We ran r2SCAN with HSE06 band edges on a Ni_{Mg} center in maricite-type AgMgVO₄ (in equilibrium with the phases into which the crystal would decompose) and found that its energy of defect formation with the Fermi level at the gap centre is 0.18 eV.
When a Nb_{Hf} center in ordered BaHf₀.₅Ti₀.₅O₃ in P4mm, tetragonal is calculated with r2SCAN with HSE06 band edges, the (1+/0) level relative to the valence band maximum is 3.63 eV, the (1+/0) level's depth below the conduction band minimum is 0.42 eV and the (0/1-) level's depth below the conduction band minimum is 0.21 eV.
When a neutral Va_{Ga} center in L10 MnGa (Ga-rich) is calculated with r2SCAN (remark: ends as Mn on Ga's site, 4.8 Å from a vacancy of Mn), the formation energy E_f is 1.44 eV.
We ran r2SCAN with HSE06 band edges on Ti on Zr's site in Pb3ZrTi2O9 in Cm (in the growth that favours it most) (remark: Its formation energy is below zero at every Fermi level, so either the crystal takes up this defect in bulk, or a competing phase that would limit it isn't listed) and found that its E_form at the VBM (q = 0) is -0.19 eV.
We ran r2SCAN+rVV10 shifted to the HSE06 gap on Na₃Ce₂NpSe₆ in C2/m, monoclinic and found that its n(0) is 2.31, its high-frequency dielectric constant is 5.34, its refractive index n (λ = 589 nm) is 2.48, its long-wavelength birefringence is 0.207, its birefringence at 589 nm is 0.319 and its direct-transition absorption onset at α = 1 × 10⁴ cm⁻¹ is 2.31 eV.
We ran r2SCAN+rVV10 on the 121Sb Mössbauer spectrum of GeSb2Te4 in R3m and found that its mean isomer shift δ with respect to InSb is -5.96 mm/s.
We ran r2SCAN+U on Ba₃NiO₄ in R-3, rhombohedral and found that its calculated smallest direct gap is 2.32 eV.
We ran r2SCAN on NiPdPt in Cmcm, orthorhombic and found that its V_zz at the Pt nucleus is -8.80 ×10²¹ V/m² and its Pt-site field-gradient asymmetry parameter is 0.23.
We ran r2SCAN + spin-orbit coupling on Ti₃MnNi₂Al₃ in P-62m, hexagonal and found that its magnetic anisotropy energy density is -0.27 MJ/m³ and its magnetic anisotropy energy (MAE) is -0.053 meV per magnetic atom.
When IrF₄ in P2₁2₁2₁, orthorhombic is calculated with r2SCAN, the abs(m_spin) on Ir (SOC) is 0.33 Bohr magnetons and the total spin mag. moment incl. SO coupling is 0.66 μB per formula unit.
We ran r2SCAN + spin-orbit coupling on Mn₂C in Pbcn, orthorhombic and found that its magnetic anisotropy energy density is 0.25 MJ/m³, its magnetic anisotropy energy (MAE) is 0.024 meV per magnetic atom, its anisotropy field is 0.31 T, its magnetic hardness parameter √(K/(μ₀M_s²)) is 0.28 and its theoretical (BH)_max is 417 kJ/m³.
When V₂Pd₆Zn in Fmmm, orthorhombic is calculated with r2SCAN + spin-orbit coupling, the magnetic anisotropy energy density is 0.17 MJ/m³ and the magnetic anisotropy energy (MAE) is 0.070 meV per magnetic atom.
When Mn₂(SO₄)(OH)₂ in C2/c, monoclinic (at 300 K) is calculated with r2SCAN+U, the percentage share of four-phonon interactions in the scattering of heat-conducting phonons is 12 and the coherence contribution to lattice thermal conductivity in percent is 14.
When rubidium-intercalated graphite (RbC₈) is calculated with HSE06 + spin-orbit coupling, the S (undoped, τ ∝ 1/DOS, 900 K) is -1 μV K⁻¹.
We ran r2SCAN with HSE06 band edges on a Caᵢ center in CaZn₃O₄ in Cm, monoclinic (in the growth that favours it most) (remark: further charges may be stable) and found that its E_form at the VBM (q = +1) is -0.07 eV.
We ran r2SCAN + spin-orbit coupling on Heusler Fe₂TiSb and found that its magnetic anisotropy energy density is -0.52 MJ/m³ and its magnetic anisotropy energy (MAE) is -0.091 meV per magnetic atom.